Calculated properties

Compound; Symmetry; Case; Method; Result
AlIn2Se3; P1; +2.4% uniaxial strain along [010]; GW (G0W0@r2SCAN); calculated band-gap energy 1.92 eV
IrRu₃Ge₄; #146; -; DFT-LDA; near-Fermi-level density of states (DOS, window half-width ≈ 0.2 eV) 0.708 states/eV per atom